| compound | space group | case | theory | remark | result |
|---|---|---|---|---|---|
| TiSnS4 | C2/m | - | PBE | doubtful: it includes the strain energy of another functional's geometry | heat of formation -0.75 eV atom⁻¹ |
| Cd3S2Se | P2/m | -2.4% biaxial strain in the (001) plane | PET-MAD-S 1.6 (machine-learned potential) | - | E_strained − E_unstrained 9.988 meV per atom; average in-plane stress (tensile positive) -3.254 GPa |
| manganese(II) titanate-I | - | uniaxial [0001] strain of +2% | SCAN | - | calculated minimum vertical band gap 1.802 eV |
| Zr2FeSe2S2 | Cm | biaxially strained by -1% in the (001) plane | LDA | - | maximum spin magnetic moment on a single atom 2.383 μ_B |